Simulation summary

Crystal & Space group & Case & Method & Result \\
\hline
PtSiS & P213, cubic & neutral Pt vacancy, 24-atom cell, from the pure elements & DFT-PBE & formation energy 4.3 eV \\
LaSbOSe2 & P4/nmm, tetragonal & - & MACE-MPA-0 (machine-learned potential) & lowest optical phonon at the zone centre (negative if imaginary) -51.81 cm⁻¹ \\
ZnTa2O6 & C2 & (001) surface, 5.8 Å film & HSE06@PBE & ionization potential 7.3 eV \\
strontiofluorite (SrF2) & - & In incorporated on the Sr sublattice, 1 in 8 & HSE06@PBE & calculated widest gap near the Fermi level 4.779 eV; calculated gap between filled and empty levels 1.179 eV; net spin moment of the cell 0.994 μB; largest spin moment on one atom 0.340 μB \\